DFT results

According to LDA, ordered Ba₀.₅Sr₀.₂₅Ca₀.₂₅TiO₃ (I4/mmm) has a shear modulus (Hill average) of 114.7 GPa, a Young's modulus (Hill average) of 288.7 GPa, a highest zone-centre vibration of the computed cell of 838.6 cm⁻¹, a Poisson's ratio (Hill average) of 0.258, a longitudinal speed of sound in a polycrystal of 7.943 km/s and a transverse speed of sound in a polycrystal of 4.536 km/s.

At the SevenNet-0 (machine-learned potential) level, ordered Sn₀.₂₅Ge₀.₂₅Si₀.₅O₂ (Pm) shows a shear modulus (Hill average) of 131.8 GPa, a Young's modulus (Hill average) of 335.3 GPa, a highest zone-centre vibration of the computed cell of 861.1 cm⁻¹, an energy of mixing from SnSiO4 and GeSiO4 in the Pmn21 structure of 12.32 meV/atom, a Poisson's ratio (Hill average) of 0.272 and a longitudinal speed of sound in a polycrystal of 8.790 km/s.

At the GGA-PBEsol level, Zn2HfO4 (Fd-3m) shows a shear modulus (Hill average) of 47.44 GPa, a Young's modulus (Hill average) of 130.4 GPa, an elastic constant C11 of 208.4 GPa, an elastic constant C12 of 154.6 GPa, an elastic constant C44 of 69.35 GPa and a highest zone-centre vibration of the computed cell of 759.7 cm⁻¹.

At the PET-MAD-S 1.6 (machine-learned potential) level, ordered SnSe₁.₇₅S₀.₂₅ (P1) shows a shear modulus (Hill average) of 11.03 GPa, a Young's modulus (Hill average) of 26.90 GPa, a highest zone-centre vibration of the computed cell of 335.2 cm⁻¹, an energy of mixing from SnS2 and SnSe2 in the I-42d structure of 0.894 meV/atom, a Poisson's ratio (Hill average) of 0.219 and a longitudinal speed of sound in a polycrystal of 2.553 km/s.

At the SevenNet-l3i5 (machine-learned potential) level, ordered In₀.₄Ga₀.₄Al₀.₂As₀.₈P₀.₂ (Cm) shows a shear modulus (Hill average) of 29.95 GPa, a Young's modulus (Hill average) of 76.55 GPa, a highest zone-centre vibration of the computed cell of 341.2 cm⁻¹ and an energy of mixing from In2Ga2AlP5 and In2Ga2AlAs5 in the Cm structure of 2.713 meV/atom.

At the MACE-MPA-0 (machine-learned potential) level, CuInSnO₄ (Imma) shows a shear modulus (Hill average) of 26.97 GPa, a Young's modulus (Hill average) of 74.79 GPa, a Poisson's ratio (Hill average) of 0.387, a longitudinal speed of sound in a polycrystal of 4.762 km/s, a transverse speed of sound in a polycrystal of 2.047 km/s and an elastic Debye temperature of 290.6 K.

At the PET-OMat-S (machine-learned potential) level, Al₆PSb₄As (Pm) shows a shear modulus (Hill average) of 30.95 GPa, a Young's modulus (Hill average) of 78.22 GPa, a highest zone-centre vibration of the computed cell of 384.2 cm⁻¹, an energy of mixing from Al6PAs5 and Al6PSb5 in the Pm structure of 13.87 meV/atom, a Poisson's ratio (Hill average) of 0.264 and a Vickers hardness (empirical estimate) of 4.673 GPa.

At the PET-OMAD-S (machine-learned potential) level, Hf2Ti2C3N (R-3m) shows a shear modulus (Hill average) of 176.1 GPa, a Young's modulus (Hill average) of 425.4 GPa, an elastic constant C11 of 474.4 GPa, an elastic constant C12 of 124.7 GPa, an elastic constant C13 of 134.4 GPa and an elastic constant C33 of 445.8 GPa.